Simulation summary

When a single tin adatom at the B-type step edge, with its triangular microfacet, on palladium (111) is calculated with r2SCAN+rVV10 (remark: the slab's magnetism may be an artefact), the energy at the step's foot relative to the terrace is -0.877 eV.
When SnS-structured monolayer PbSnSeTe with Sn and Se uppermost and Pb and Te lowermost (polar displacement along the zigzag axis, polar-form lattice) is calculated with r²SCAN (remark: not checked against measurements), the energy relative to the polar form is 93.92 meV per 4-atom cell.
We ran HSE06 (partly with r2SCAN force constants) + T-matrix and Boltzmann transport on Ni replacing Al (Ni_Al) in cubic AlAs (neutral defect with 3 unpaired electrons) (remark: the same calculation in r2SCAN missed its lab check; leaves out scattering by the defect's spin or reorientation) and found that its lattice thermal conductivity at 300 K (1e17 defects/cm³) is 99.9 W/(m K), its lattice thermal conductivity at 300 K (1e18 defects/cm³) is 98.1 W/(m K), its lattice thermal conductivity at 300 K (1e19 defects/cm³) is 84.6 W/(m K), its lattice thermal conductivity at 300 K (1e20 defects/cm³) is 47.1 W/(m K) and its lattice thermal conductivity at 300 K (1e21 defects/cm³) is 18.2 W/(m K).
When one H2O molecule in a-GeS2 (most favorable site in one cell, center to nearest glass atom 2.44 Å before insertion, shortest contact after insertion 1.91 Å for O–Ge, no thermal motion) is calculated with r2SCAN+rVV10 (remark: a learned potential made the glass; bonds of the glass change), the harmonic wavenumber of the guest with the glass held still (7th highest mode) is 490 cm-1, the harmonic wavenumber of the guest with the glass held still (8th highest mode) is 280 cm-1 and the harmonic wavenumber of the guest with the glass held still (9th highest mode) is 190 cm-1.